DFT results

| formula | symmetry | case | theory | remark | substitution energy [eV] |
|---|---|---|---|---|---|
| Cu6ZnO8 | I4/mmm | point defect F(O), substitution level 1/16 | r2SCAN | - | -0.94 |
| Cd5ZnS5Te | P3m1 | point defect Ga(Cd) (site 1 of 5), substitution level 1/20 | r2SCAN+D4 | - | 1.10 |
| Ni3In7 | Im-3m | Pb substituting for In (4-fold site), 1 in 28 | optB88-vdW | doubtful: it includes the strain energy of another functional's geometry | 0.35 |
| Cs2AgNbSe4 | Fddd | point defect Sn(Nb), substitution level 1/4 | r2SCAN+D3(BJ)-ATM | doubtful: it includes the strain energy of another functional's geometry | 2.99 |
| MnPtNi2N | P4/mmm | point defect Cr(Mn), substitution level 1/8 | r2SCAN | - | 0.49 |
| MgSc2Au | P4/mmm | Ag substituting for Mg, 1 in 8 | N12 | doubtful: it includes the strain energy of another functional's geometry | -0.32 |
| ZrTi2TaN4 | P2/m | point defect Pb(Zr), substitution level 1/4 | LDA | doubtful: it includes the strain energy of another functional's geometry | 8.56 |
| SrCu7O12 | Im-3 | point defect Zn(Cu) (4-fold site), substitution level 1/14 | HSE06 | doubtful: it includes the strain energy of another functional's geometry | -0.75 |
| orthorhombic AgCNS | Pnnm | Te substituting for S, 1 in 8 | HSE06 | - | 0.61 |
| AuSn3Sb2 | I4/mmm | In substituting for Sn (next to 4 Au and 2 Sb), 1 in 15 | HSE06 | - | -0.16 |
| ordered CdS0.75Se0.25 | R3m | point defect Hg(Cd) (site 1 of 8), substitution level 1/24 | r2SCAN+SOC | doubtful: it includes the strain energy of another functional's geometry | 1.15 |
| rock-salt ZrC | Fm-3m | Mo substituting for Zr, 1 in 16 | PET-OMat-S (machine-learned potential) | - | 1.93 |
| B4 ZnO | - | point defect Rh(Zn), substitution level 1/18 | PBEsol | - | 4.42 |
| wurtzite-stannite Cu2CdSiS4 | - | point defect Se(Cu), substitution level 1/8 | PBEsol | - | 2.31 |
| NaAg2AlF6 | R-3 | point defect Pb(Na), substitution level 1/4 | r2SCAN+SOC | - | 3.85 |
| Hf2Al2Si2C5 | R3m | point defect Pb(Al) (3-fold site), substitution level 1/8 | mBEEF | doubtful: it includes the strain energy of another functional's geometry | 5.68 |
| Ca2Rh4AlSi3 | C222 | point defect In(Si) (4-fold site), substitution level 1/9 | PBEsol | doubtful: it relaxed to a cell whose proportions differ from the given one's by over 8% | 0.85 |
| Al2NP | Pmc21 | point defect As(N), substitution level 1/16 | LDA | doubtful: it includes the strain energy of another functional's geometry | 2.82 |
| TaNb2CrN2 | P4/nmm | point defect Mn(Cr), substitution level 1/8 | PET-OMat-S (machine-learned potential) | - | 0.06 |
| MgLaCuGa | F-43m | point defect Ag(Mg), substitution level 1/8 | HSE06 | - | 0.30 |
| Cs4Au2AsBi | Amm2 | point defect Sn(Bi), substitution level 1/4 | SevenNet-l3i5 (machine-learned potential) | - | 0.61 |
| MnGaGe | P4/nmm | point defect Si(Ge), substitution level 1/8 | PBEsol | - | -0.31 |
| Ti2ZnSn | P4/mmm | point defect Pb(Sn), substitution level 1/8 | r2SCAN | - | 0.75 |
| Ir3PtGe4 | Pm | point defect Al(Ge) (next to 4 Ir and 2 Pt), substitution level 1/16 | BEEF-vdW | doubtful: it includes the strain energy of another functional's geometry | -0.61 |
| VPt14Zn | P4/mmm | point defect Ni(Pt) (site 1 of 5), substitution level 1/28 | PBEsol | - | -0.29 |
| Ba5La3S8 | R-3m | point defect Cs(Ba) (site 2 of 3), substitution level 1/10 | WC | doubtful: it includes the strain energy of another functional's geometry | 1.85 |
| Zr2WGe2 | P4/mbm | point defect Nb(Zr), substitution level 1/12 | mBEEF | doubtful: it includes the strain energy of another functional's geometry | 1.00 |
| Na6WP4 | P63mc | S substituting for P (7-fold site), 1 in 16 | SevenNet-0 (machine-learned potential) | - | -1.33 |
| kawazulite (Bi2Te2Se) | - | point defect I(Se), substitution level 1/7 | PET-MAD-S 1.6+D3(BJ) (machine-learned potential) | - | 0.13 |
| TiSi2C3 | P3m1 | point defect Hf(Ti), substitution level 1/9 | LDA | doubtful: it includes the strain energy of another functional's geometry | 0.33 |
| AgNO3 | P21212 | Pb substituting for Ag, 1 in 8 | PET-OMat-S (machine-learned potential) | - | -1.42 |
| Cs2SrSn2S4 | C2/m | point defect In(Sn), substitution level 1/6 | PET-OMAD-S (machine-learned potential) | - | 0.10 |